formula & symmetry & system & theory & remark & result \\
\hline
uncovered (010) surface of beta-phase Ga₂O₃ & - & etch step *OH + *OH → *O + H2O(g) (H2O forming from OH and a neighbouring OH; once the site has reacted with 2 HCl), 1.37 nm² slab model & r²SCAN+rVV10 & the initial surface may have a lower form; the saddle covers only a later part of the step; the surface is metastable, as it has a lower form & zero-point energy correction to the activation energy -0.03 eV \\
reaction Ru(CH3)Cp(CO)2* → RuCp(CO)2* + CH3* on Ru(0001) precovered with 10.1 O per nm² & - & lateral cell area: 1.59 nm² & r²SCAN+rVV10//rev-vdW-DF2 & the same calculation in rev-vdW-DF2 missed its lab check on clean surfaces' barriers & energy barrier for the surface reaction from the adsorbed initial state 1.50 eV \\
bixbyite-structure Y₂O₃(111) after fluorination, 9.3 F·nm⁻² & - & etch step *YF3 + *O + HF(g) + HF(g) → *YF3-F + *O-H + HF(g) (HF splitting its H-F bond over YF3 and O, with a second HF as the proton's relay), 1.94 nm² slab model & rev-vdW-DF2//r²SCAN+rVV10 & not checked against measurements; a better way to the gas may need less; the surface has many forms, and lower ones may exist & desorption energy of the gas-phase product 1.04 eV \\
single Nb adatom at an A step (with a square microfacet) of Ir(111) & - & - & transition-state theory on PBEsol with r²SCAN+rVV10's prefactor & the same calculation in r2SCAN+rVV10 missed its lab check on barriers & Γ_hop per path on the terrace at 25 °C 5300 s⁻¹; Γ_hop per path on the terrace at 100 °C 310000 s⁻¹; Γ_hop per path on the terrace at 250 °C 3.2e+07 s⁻¹; Γ_hop per path on the terrace at 400 °C 4.1e+08 s⁻¹ \\
monoclinic HfO2 & P21/c & W on Hf's site next to interstitial O, charge +1, spin 1/2, about C1 symmetry, nucleus: O with 3 Hf at 2.05 to 2.11 Å, 4.35 Å from the atom with the most spin & r²SCAN on HSE06 geometries & this charge is never the stable one; the sign means little, as η is near 1 & CQ(¹⁷O) 0.69 MHz \\
a Si dangling bond (backed by three Si) near the interface of HfSiO4 on Si(001) & - & 0.5 Å into the Si from interface 2, the lower (001) face of Si against HfSiO4, total charge 0, reaction: Si• + H2O → Si-OH + H & r²SCAN & one path at one site in one model; the released atom ends up bonded, not free; an end point may not be fully relaxed; the path dips below its end; not checked against measurements & final-state energy on the reaction path, measured from the unreacted neutral dangling bond and isolated H₂O -0.47 eV \\
(101) surface of α-cristobalite SiO₂ with 4.9 Q³ silanols/nm² & - & band of the B-O stretch of O bonded to B and Si (mixed with the symmetric B-O stretch of OH bonded to B; one mode per cell) at the reacting site before the step B-O-H* + Hf(NMe2)4 → B-O-Hf(NMe2)3* + HNMe2 (earlier: BCl3 binds at O-H and loses Cl as HCl, then H2O replaces the grafted group's Cl with OH, releasing HCl (twice)), A_cell = 1.6 nm² & rev-vdW-DF2 & not checked against measurements & IR band intensity per simulation cell (electric field along the surface normal) 220 km/mol \\
amorphous mixed oxide of indium, gallium and zinc in the atomic proportions 2:2:1 & - & O atom (bonded to 1 In and 2 Ga; 2.16 Å from the defect) at interstitial H (charge -1; as a hydroxyl; nearest metals In at 2.6 Å, Ga at 2.7 Å, In at 2.8 Å, Ga at 2.8 Å and In at 2.8 Å) & r²SCAN & such values missed their lab check; a learned potential made the glass; metals trap two of the electrons, and in HSE06 such forms are almost never as stable as charge +1; includes a lasting rearrangement of the glass & ¹⁷O quadrupolar coupling constant C_Q -4.56 MHz; asymmetry parameter η of the electric field gradient tensor 0.71 \\
amorphous gallium zinc oxide with an atomic Ga:Zn ratio of 1:2 & - & O atom (bonded to 1 Ga and 3 Zn; 3.35 Å from the defect) at interstitial H (charge -1; as a hydroxyl; nearest metals Zn at 2.4 Å, Zn at 2.4 Å, Zn at 2.4 Å, Zn at 2.7 Å and Ga at 2.9 Å) & r²SCAN & such values missed their lab check; a learned potential made the glass; it may ionize in a larger cell; metals trap two of the electrons, and in HSE06 such forms are almost never as stable as charge +1; includes a lasting rearrangement of the glass & ¹⁷O quadrupolar coupling constant C_Q -2.45 MHz; asymmetry parameter η of the electric field gradient tensor 0.56 \\
bixbyite-structure In₂O₃(111) surface hydroxylated with 3.4 bridge-bonded OH per nm² & - & reaction O-InMe(dmp)* + H2O → O-In(OH)(dmp)* + CH4 (co-reactant's ligand exchange; following O-H* + InMe2(dmp) → O-InMe(dmp)* + CH4; the grafted In is bonded to one O and one OH of the surface; dmp = 3-dimethylaminopropyl), lateral cell area of 1.78 nm² & HSE06-D3(BJ)//r²SCAN+rVV10 & not checked against measurements & reactant adsorption energy (negative if bound) -1.08 eV; net reaction energy including product desorption, from separated reactants to separated products -0.52 eV; reaction energy for the lowest-energy site found, between separated reactants and separated products -0.84 eV; E_rxn with the gaseous product still adsorbed, relative to the separated reactants -0.77 eV; E_des of the gaseous product 0.25 eV \\
Pd₂Si & P6̄2m & Cd diffusion via vacancies, Pd-site substitutional–vacancy pair, vacancy also on the Pd site & r²SCAN & not checked against measurements; activation energies built on it missed their lab check & migration energy in the (001) plane 1.19 eV; upper bound on the migration barrier for three-dimensional diffusion 1.41 eV; highest saddle-point energy for solute jumps, relative to the most stable solute–vacancy pair 0.11 eV \\
polar orthorhombic (Pca21) Hf0.75Zr0.25O2 with Ca on 3.12% of the cation sites and compensating vacancies on 1.56% of the O sites & - & stress-free, one quasi-random Hf23Zr8CaO63 cell, lowest unconstrained path found for polarization reversal in 32 formula units & LDA & not checked against measurements & transition-state energy for polarization switching, relative to the initial polar state 44.8 meV per formula unit \\